We ran DFT (r2SCAN) on phosphorus in an interstitial position (P$_{i}$) in zircon-type yttrium arsenate (space group I4$_{1}$/amd) and found that its ΔV$_{rel}$(P_i) is 12.5 Å³ and its ΔM$_{tot}$ of the cell on adding one P atom is 1 μ_B.
When interstitial P in Mo5B3 (space group I4/mcm) is calculated with DFT (r2SCAN) (remark: with one B atom pushed out of its site), the ΔV$_{rel}$(P_i) is 14.2 Å³.
We ran DFT (r2SCAN) on phosphorus in an interstitial position (P$_{i}$) in D03 CoFe$_{3}$ and found that its ΔV$_{rel}$(P_i) is 18.9 Å³ and its ΔM$_{tot}$ of the cell on adding one P atom is -0.26 μ_B.
We ran DFT (r2SCAN) on interstitial P in MnP-type PdGe (space group Pnma) and found that its ΔV$_{rel}$(P_i) is 28.0 Å³ and its ΔM$_{tot}$ of the cell on adding one P atom is 0.00 μ_B.
We ran DFT (r2SCAN) on interstitial P in Pt5Te4 (space group P21/c) and found that its ΔV$_{rel}$(P_i) is 18.2 Å³ and its ΔM$_{tot}$ of the cell on adding one P atom is 0.00 μ_B.
When phosphorus in an interstitial position (P$_{i}$) in monoclinic RuAlO$_{4}$ (space group P2$_{1}$/c) is calculated with DFT (r2SCAN), the ΔV$_{rel}$(P_i) is 14.8 Å³ and the ΔM$_{tot}$ of the cell on adding one P atom is 1 μ_B.
When interstitial P in TiPt6Ga (space group P4/mmm) is calculated with DFT (r2SCAN), the ΔV$_{rel}$(P_i) is 23.2 Å³ and the ΔM$_{tot}$ of the cell on adding one P atom is 0.00 μ_B.
We ran DFT (r2SCAN) on interstitial P in Gd3Al5O12 (space group Ia-3d) and found that its ΔV$_{rel}$(P_i) is 29.0 Å³ and its ΔM$_{tot}$ of the cell on adding one P atom is 1 μ_B.
We ran DFT (r2SCAN) on interstitial P in SrNb8O14 (space group Pbam) and found that its ΔV$_{rel}$(P_i) is 18.4 Å³ and its ΔM$_{tot}$ of the cell on adding one P atom is 0.00 μ_B.
We ran DFT (r2SCAN) on phosphorus in an interstitial position (P$_{i}$) in orthorhombic Nb$_{3}$C (space group Pmmn) (remark: with one C atom pushed out of its site) and found that its ΔV$_{rel}$(P_i) is 17.8 Å³.
When phosphorus in an interstitial position (P$_{i}$) in L12 hafnium trialuminide is calculated with DFT (r2SCAN), the ΔV$_{rel}$(P_i) is 17.0 Å³ and the ΔM$_{tot}$ of the cell on adding one P atom is 0.00 μ_B.
When phosphorus in an interstitial position (P$_{i}$) in monoclinic Cd$_{5}$HgO$_{6}$ (space group C2/m) is calculated with DFT (r2SCAN), the ΔV$_{rel}$(P_i) is 48.5 Å³ and the ΔM$_{tot}$ of the cell on adding one P atom is 0.00 μ_B.
When interstitial P in Y3Zn7Ga4 (space group C2/m) is calculated with DFT (r2SCAN), the ΔV$_{rel}$(P_i) is 24.4 Å³ and the ΔM$_{tot}$ of the cell on adding one P atom is 0.00 μ_B.
When interstitial P in Lu2Mo3O12 (space group Pbcn) is calculated with DFT (r2SCAN), the ΔV$_{rel}$(P_i) is -23.7 Å³ and the ΔM$_{tot}$ of the cell on adding one P atom is 1 μ_B.
When interstitial P in Dy2FeN3 (space group Immm) is calculated with DFT (r2SCAN) (remark: 4f moments left out), the ΔV$_{rel}$(P_i) is 21.1 Å³ and the ΔM$_{tot}$ of the cell on adding one P atom is 0.00 μ_B.